First-principles data

Crystal, System, Functional, Remark, Reaction energy of ligand uptake [eV]
CoCl2(10-14) with one added CoCl2 unit, "reaction CoH* + Cl* + H2(g) → CoH2* + HCl(g) at the added Co atom (originally bonded to 4 Cl), lateral cell area of 1.49 nm²", HSE06-D3(BJ)//r2SCAN+rVV10, not checked against measurements; a state may be metastable; another spin state is close in energy, 2.55
"fluorinated monoclinic ZrO2(-111), with 18.0 F per nm²", "reaction Zr(CH3)3* + F* + CH4(g) → Zr(CH3)4* + HF(g) at a top Zr atom (originally bonded to 6 F; already out on the surface, 6.4 Å from its lattice site), in a rebuilt form of the surface, 1.33 nm² cell", rev-vdW-DF2//r2SCAN+rVV10, "not checked against measurements; the surface has many rebuilt forms, and lower ones may exist; the surface is metastable, as it has a lower form", 3.03
(-111) surface of β-ZrF4, "reaction ZrI* + F* + SiI4(g) → ZrI2* + SiFI3(g) at a top Zr atom (originally bonded to 6 F), lateral cell area of 1.80 nm²", r2SCAN+rVV10, not checked against measurements, 0.25
α-AlF3(11-20), "reaction Al* + F* + HCOOH(g) → Al(HCOO)* + HF(g) at a top Al atom (originally bonded to 5 F), 1.39 nm² cell", HSE06-D3(BJ)//r2SCAN+rVV10, not checked against measurements, -0.85
"fluorinated alpha-Al2O3(0001), 15.3 F/nm²", "reaction Al(CH3COO)* + F* + CH3COOH(g) → Al(CH3COO)2* + HF(g) at a top Al atom (originally bonded to 3 O and 3 F), lateral cell area of 1.37 nm²", HSE06-D3(BJ)//r2SCAN+rVV10, not checked against measurements, 0.77
GaF3(01-12) with one added GaF3 unit, "reaction Ga(C2H5)* + F* + C2H6(g) → Ga(C2H5)2* + HF(g) at the added Ga atom (originally bonded to 6 F), 2.01 nm² cell", rev-vdW-DF2//r2SCAN+rVV10, not checked against measurements, 1.02
β-Ga2O3(010) slab with a fluorinated surface holding 11.6 F per nm², "reaction Ga* + F* + NH3(g) → Ga(NH2)* + HF(g) at a top Ga atom (originally bonded to 3 F and 2 O), lateral cell area of 1.37 nm²", ωB97M-V//r2SCAN+rVV10, "not checked against measurements; the surface is metastable, as it has a lower form", -0.49
(001) facet of SnF4, "reaction Sn* + en(g) → Sn(en)* (en = ethylenediamine) at a top Sn atom (originally bonded to 6 F), lateral cell area of 1.65 nm²", ωB97M-V//r2SCAN+rVV10, not checked against measurements, -2.59